First-principles data

- Ir(CH2CHCH2)3_ads on iridium (100): rev-vdW-DF2 shortest C–Ir bond length between adsorbate and surface 2.13 Å, longest iridium-carbon bond length in the adsorbate 2.45 Å, d_max(C-C) within the adsorbate 1.50 Å, internal Ir-H bond length of the adsorbate 1.95 Å, internal C-H bond length of the adsorbate 1.16 Å